CdPb₂Sn₂Te₅ (cadmium lead tin telluride) (Imm2), on the lattice of MgPb2Sn2Te5 by LAK → density of states within about 0.2 eV of the Fermi energy 0.051 states/eV per atom
dimolybdenum nitride (Mo₂N) (R3̄m) by DFT-r2SCAN → density of states within about 0.2 eV of the Fermi energy 0.537 states/eV per atom, average Fermi velocity 4.052 10⁵ m/s
VSe (P63/mmc), -2.4% biaxial strain in the (0001) plane by LDA+SOC (remark: not the ground state) → density of states within about 0.2 eV of the Fermi energy 1.397 states/eV per atom, maximum atom-resolved spin moment 1.960 μ_B, maximum absolute m_orb over all atomic sites 0.044 μ_B
La₂CuSi (lanthanum copper silicide) (Amm2) by HISS+SOC → density of states within about 0.2 eV of the Fermi energy 0.890 states/eV per atom, average Fermi velocity 2.439 10⁵ m/s
SrMgAl₃ intermetallic (I4̄m2) by rSCAN → density of states within about 0.2 eV of the Fermi energy 0.255 states/eV per atom
ZrTa3Ge2 (Fmm2) by DFT-r2SCAN → density of states within about 0.2 eV of the Fermi energy 0.527 states/eV per atom, direction-averaged ω_p 3.621 eV, ρ × λ (directional average) 16.52 10⁻¹⁶ Ω m²
tantalum(II) oxide (TaO) (R3̄m), on the lattice of VO by DFT-HSE06 → density of states within about 0.2 eV of the Fermi energy 0.288 states/eV per atom, average Fermi velocity 11.23 10⁵ m/s
Zn2Si (P-3m1), on the lattice of Zn2Ga by DFT-r2SCAN → density of states within about 0.2 eV of the Fermi energy 0.290 states/eV per atom, average Fermi velocity 12.45 10⁵ m/s, direction-averaged ω_p 10.42 eV, ħω_p,ab 11.04 eV, unscreened plasma frequency along c 9.035 eV, ρ × λ (directional average) 7.061 10⁻¹⁶ Ω m²
TaTiC (P31m) by DFT-PBEsol → density of states within about 0.2 eV of the Fermi energy 0.709 states/eV per atom, polycrystalline shear modulus in the Voigt-Reuss-Hill approximation 102.5 GPa, Hill-averaged Young's modulus 268.1 GPa, elastic modulus C11 372.6 GPa, elastic modulus C12 170.2 GPa, elastic modulus C13 160.0 GPa
NbAgCu4 (F-43m) by DFT (LDA) → density of states within about 0.2 eV of the Fermi energy 0.460 states/eV per atom
Mg₂Cu₃In intermetallic (Cmmm) by DFT-HSE06 → density of states within about 0.2 eV of the Fermi energy 0.171 states/eV per atom
Y₂Fe₄Si₃Ge (Amm2), +1.2% biaxial strain in the (001) plane by MS1 → density of states within about 0.2 eV of the Fermi energy 0.727 states/eV per atom
HfTi₂Ag₃ intermetallic (P4/mmm), on the lattice of HfTi2Zn3 by DFT-r2SCAN → density of states within about 0.2 eV of the Fermi energy 0.600 states/eV per atom, spin polarization ratio near the Fermi energy 0.03 %, maximum atom-resolved spin moment 0.864 μ_B
SrCdZn₂Sn intermetallic (Imm2) by DFT (LDA) → density of states within about 0.2 eV of the Fermi energy 0.368 states/eV per atom
In3AlAs2Bi2 (P3m1), on the lattice of In3AlAs2Sb2 by DFT-HSE06 → density of states within about 0.2 eV of the Fermi energy 0.043 states/eV per atom
Hf3CO2 (Immm), -2% biaxial strain in the (001) plane by vdW-DF-cx → density of states within about 0.2 eV of the Fermi energy 0.274 states/eV per atom
MgZrCuAg intermetallic (F4̄3m) by mBEEF → density of states within about 0.2 eV of the Fermi energy 0.467 states/eV per atom, average Fermi velocity 4.999 10⁵ m/s
Cd5SSe3Te (I4mm) by vdW-DF-cx → density of states within about 0.2 eV of the Fermi energy 0.190 states/eV per atom
LiRhF6 (R-3) by DFT-r2SCAN → density of states within about 0.2 eV of the Fermi energy 0.641 states/eV per atom, spin polarization ratio near the Fermi energy -100 %, maximum atom-resolved spin moment 1.079 μ_B
TaNb₄VC₃ (tantalum niobium vanadium carbide) (P3m1) by AM05 (remark: doubtful: the k-mesh, or the interpolation on it, may be too coarse) → density of states within about 0.2 eV of the Fermi energy 0.432 states/eV per atom
Ca3CuAg2 (P4/mmm) by BLYP → density of states within about 0.2 eV of the Fermi energy 0.834 states/eV per atom
W₃Rh₅ intermetallic (Amm2), at 6 GPa by DFT-PBEsol → density of states within about 0.2 eV of the Fermi energy 0.768 states/eV per atom
NbWTiC₃ (niobium tungsten titanium carbide) (Amm2) by DFT-r2SCAN → density of states within about 0.2 eV of the Fermi energy 0.602 states/eV per atom, direction-averaged ω_p 3.583 eV, ρ × λ (directional average) 11.75 10⁻¹⁶ Ω m²
Hf2PdN (R3m) by DFT-r2SCAN → density of states within about 0.2 eV of the Fermi energy 0.599 states/eV per atom, average Fermi velocity 2.995 10⁵ m/s, direction-averaged ω_p 3.345 eV, ħω_p,ab 3.880 eV, unscreened plasma frequency along c 1.860 eV, ρ × λ (directional average) 16.42 10⁻¹⁶ Ω m²
PdCd₂ intermetallic (P3̄m1) by DFT-HSE06 → density of states within about 0.2 eV of the Fermi energy 0.295 states/eV per atom, average Fermi velocity 10.12 10⁵ m/s, polycrystalline shear modulus in the Voigt-Reuss-Hill approximation 16.03 GPa, Hill-averaged Young's modulus 44.73 GPa, elastic modulus C11 85.71 GPa, elastic modulus C12 58.18 GPa
Nb₂W₅ intermetallic (R3̄m) by vdW-DF3-opt2 → density of states within about 0.2 eV of the Fermi energy 0.406 states/eV per atom
HgSbP (Cm), +1.6% uniaxial strain along [010], other dimensions held by rVV10 → density of states within about 0.2 eV of the Fermi energy 0.128 states/eV per atom, strain energy 1.316 meV atom⁻¹, axial stress under uniaxial loading (tensile positive) 0.889 GPa
Ru₂ZrN (ruthenium zirconium nitride) (Cmmm) by HISS → density of states within about 0.2 eV of the Fermi energy 0.490 states/eV per atom
Rh₂Ni₃ intermetallic (Immm), -1.5% biaxial strain in the (100) plane by optB88-vdW → density of states within about 0.2 eV of the Fermi energy 1.958 states/eV per atom, spin polarization ratio near the Fermi energy -0.78 %, maximum atom-resolved spin moment 0.262 μ_B
Ga2Se2Te (Immm), on the lattice of Sc2Se2Te by WC → density of states within about 0.2 eV of the Fermi energy 0.729 states/eV per atom
YIr3B2 (P6/mmm) by r2SCAN-L → density of states within about 0.2 eV of the Fermi energy 0.323 states/eV per atom
MgZr₃N (magnesium zirconium nitride) (Pmmm), at 12 GPa by DFT (LDA) → density of states within about 0.2 eV of the Fermi energy 0.612 states/eV per atom